First-principles data

Within GGA-PBEsol, GaScAl₃N₅ [No. 1] is found to have a V/N of 11.3 Å³ per atom.
Fe₂Ni₃Cu [No. 123] was studied in GGA-PBEsol, where its total magnetic moment per atom equals 1.10 μB/atom.
In₂AlGaTe₄ [No. 8] was studied in MS0 (remark: doubtful: it includes the strain energy of another functional's geometry), where its formation energy equals -0.30 eV atom⁻¹.
Within r²SCAN, CaPt₃B₂ [No. 191] is found to have an electronic density of states near the Fermi level (within about 0.2 eV) of 0.276 states/eV per atom, a Drude ħω_p (rms average over x, y and z) of 5.522 eV, an intraband plasma frequency ωp (E ∥ ab) of 3.719 eV, a c-axis Drude plasma frequency of 7.989 eV, an orientation-averaged ρλ product of 14.15 10⁻¹⁶ Ω m² and a basal-plane ρλ of 23.69 10⁻¹⁶ Ω m².
V₂TaSn [No. 63] ((001)-plane biaxial strain: -2.25%) was studied in PET-OMat-S (machine-learned potential), where its lowest ω_opt(Γ) (< 0 if imaginary) equals 85.66 1/cm.
MgHg₅Se₂Te₄ [No. 8] (at p = 2 GPa) was studied in HISS, where its V/N equals 31.1 Å³ per atom.
Within HSE, LaAu₂Zn₂ [No. 139] (uniaxially strained by +1% along [001]) is found to have a V/N of 21.3 Å³ per atom.
Within r²SCAN, ZnGe₄O₉ [No. 5] is found to have a lowest ω_opt(Γ) (< 0 if imaginary) of -80.71 1/cm, a relative permittivity εr (electronic contribution, averaged over directions) of 3.579 and a long-wavelength refractive index n∞ averaged over polarisation directions of 1.892.
Within GGA-PBEsol, La₂CrMoO₈ [No. 5] (uniaxially strained by +3% along [001]) is found to have a largest single-site spin moment (m_max) of 1.437 μ_B, an E_strained − E_unstrained of 0.507 meV/atom and a uniaxial stress (+ tensile, − compressive) of 0.035 GPa.
Within SevenNet-l3i5 (machine-learned potential), ZrPd2O6 [P-31m] (-0.5% uniaxial strain along [1-100]) is found to have an E_strained − E_unstrained of 0.172 meV/atom and a uniaxial stress (+ tensile, − compressive) of -0.927 GPa.
Within rVV10, TiNbCAs [No. 187] is found to have an electronic density of states near the Fermi level (within about 0.2 eV) of 0.340 states/eV per atom.
CoAgSn4 [P4/mmm] (on the lattice of CoCuSn4) was studied in GGA-PBEsol (remark: without LO-TO splitting), where its highest phonon wavenumber at q = 0 (without LO–TO splitting) equals 203 1/cm.